MgAl2O4 spinel (space group Fd-3m), -1.5% biaxial strain in the (001) plane by DFT (PBEsol) → total energy per atom referenced to zero strain 3.591 meV per atom, average in-plane normal stress (+ tensile, − compressive) -3.891 GPa